DFT results

r²SCAN+SOC run on C2H2BrN3Zn in P2_1/c, no. 14, free holes (remark: The holes are so heavy that they may hop rather than move in bands, which the calculation assumes) finished: highest power factor over relaxation time (300 K) = 5.0 ×10¹⁰ W/(m K² s), highest power factor over relaxation time (600 K) = 4.3 ×10¹⁰ W/(m K² s), highest power factor over relaxation time (900 K) = 3.8 ×10¹⁰ W/(m K² s)
HSE06+SOC run on Sn5TeSe4 in C2/m, holes finished: highest power factor over relaxation time (600 K) = 67 ×10¹⁰ W/(m K² s), highest power factor over relaxation time (900 K) = 110 ×10¹⁰ W/(m K² s)
HSE06+SOC run on FeSe2 in Pa-3, holes finished: highest power factor over relaxation time (300 K) = 15 ×10¹⁰ W/(m K² s), highest power factor over relaxation time (600 K) = 31 ×10¹⁰ W/(m K² s)
HSE06+SOC run on TlScMo2O8 in P-3m1, no. 164, free holes finished: highest power factor over relaxation time (300 K) = 15 ×10¹⁰ W/(m K² s), highest power factor over relaxation time (600 K) = 22 ×10¹⁰ W/(m K² s), highest power factor over relaxation time (900 K) = 24 ×10¹⁰ W/(m K² s)
HSE06+SOC run on η-Ta2N3, free holes finished: highest power factor over relaxation time (300 K) = 0.72 ×10¹⁰ W/(m K² s)
HSE06+SOC run on MoTe2 in P-6m2, no. 187, free holes finished: highest power factor over relaxation time (300 K) = 8.1 ×10¹⁰ W/(m K² s), highest power factor over relaxation time (600 K) = 20 ×10¹⁰ W/(m K² s), highest power factor over relaxation time (900 K) = 37 ×10¹⁰ W/(m K² s)
r²SCAN+SOC run on rhombohedral GeSb2Te4, conduction electrons (remark: The undoped crystal's own electrons and holes change the coefficient by 10 μV/K or more up to 10¹⁸ per cm³ at 300 K, up to 10¹⁹ at 600 K and up to 10²⁰ at 900 K, and the second set's often at heavier doping and lower temperature too. Those values, of which some even have their sign reversed, hang on the gap, and on giving electrons and holes the same relaxation time. r2SCAN usually makes a gap too narrow. HSE06 gives these bands a gap of 0.21 eV) finished: highest power factor over relaxation time (600 K) = 87 ×10¹⁰ W/(m K² s), highest power factor over relaxation time (900 K) = 140 ×10¹⁰ W/(m K² s)
r²SCAN+SOC run on HfO2 in Pbca, no. 61, conduction electrons finished: highest power factor over relaxation time (900 K) = 23 ×10¹⁰ W/(m K² s)